Computed values

With r2SCAN meta-GGA, we obtain for orthorhombic SrCaGaSi (Amm2) an unscreened intraband plasma energy of 2.39 eV, a minimum unscreened ħω_p over polarizations of 1.09 eV, a lowest plasmon energy ħω_pl of 12.15 eV, a percentage of solar radiation absorbed by an opaque slab of 57 %, a visible light transmittance of a 10 nm film of 30 % and a bandwidth of hyperbolic dispersion of 0.40 eV.
Calculations on tetragonal Ba2Au4Sn3Bi (P-4m2) with r2SCAN meta-GGA yield an unscreened intraband plasma energy of 4.19 eV, a minimum unscreened ħω_p over polarizations of 2.80 eV, a lowest plasmon energy ħω_pl of 10.89 eV, a localized surface plasmon resonance quality factor −ε1/ε2 at 633 nm of 0.29, a percentage of solar radiation absorbed by an opaque slab of 39 % and a visible light transmittance of a 10 nm film of 34 %.
With r2SCAN meta-GGA, we obtain for Zr3Nb (Cmcm) an unscreened intraband plasma energy of 3.26 eV, a minimum unscreened ħω_p over polarizations of 2.96 eV, a lowest plasmon energy ħω_pl of 9.69 eV, a localized surface plasmon resonance quality factor −ε1/ε2 at 633 nm of 0.24, a percentage of solar radiation absorbed by an opaque slab of 35 % and a visible light transmittance of a 10 nm film of 18 %.
Calculations on tetragonal CaCuGa6 (P4/mmm) with r2SCAN meta-GGA yield an unscreened intraband plasma energy of 5.53 eV, a minimum unscreened ħω_p over polarizations of 4.09 eV, a lowest plasmon energy ħω_pl of 13.86 eV, a localized surface plasmon resonance quality factor −ε1/ε2 at 633 nm of 0.07, a percentage of solar radiation absorbed by an opaque slab of 33 % and a visible light transmittance of a 10 nm film of 16 %.